First-principles data

Cr1 Mo1 N7 Ti5 [R3m] by DFT-r2SCAN => calculated bandgap 0.00 eV
C1 Ca1 Ru1 [P4/nmm], at 4.5 GPa by DFT-HSE06 => calculated bandgap 0.00 eV
C₄H₅IN₂O [P1̄], -4.5% biaxial strain in the (010) plane by HSE06+D3 => calculated bandgap 4.63 eV
C1 S2 [P6₃/mmc] by r2SCAN+rVV10 => calculated bandgap 0.00 eV
Sc3As2Se [P-3m1] by vdW-DF-cx => calculated bandgap 0.00 eV
TiSnTe4 [Cmc21], on the lattice of HfSnTe4 by rev-vdW-DF2 => calculated bandgap 0.00 eV
Cl4 K1 Tl1 [I4₁/a], +4.5% biaxial strain in the (100) plane by GW (G₀W₀@PBE) => calculated bandgap 4.94 eV
Cu4 In2 Sn1 [R3̄m], on the lattice of Au4In2Sn by vdW-DF-cx => calculated bandgap 0.00 eV